monoclinic Mo<sub>3</sub>NbS<sub>3</sub>Se<sub>2</sub>Te<sub>3</sub> (No. 6) | rev-vdW-DF2 | alloy formation enthalpy from the Pm parent compounds Mo<sub>4</sub>S<sub>3</sub>Se<sub>2</sub>Te<sub>3</sub> and Nb<sub>4</sub>S<sub>3</sub>Se<sub>2</sub>Te<sub>3</sub> 15.62 meV per atom